First-principles data

Crystal; System; Theory; Molybdenum-fluorine distance in the transition-state geometry, for the bond that forms [Å]; Mo–F separation at the saddle point (shortest of 3 bonds broken in the reaction) [Å]; Mo–F separation at the saddle point (longest of 3 bonds broken in the reaction) [Å]; Minimum possible magnitude of the TS imaginary frequency [cm⁻¹]
Mo(110) at a terrace loading of 8.0 F/nm²; etch step *MoF3 + *F → MoF4(g) (the Mo is an adatom, and takes F from the terrace), 1.12 nm² surface cell; r2SCAN+rVV10; 2.46; 2.11; 3.00; 187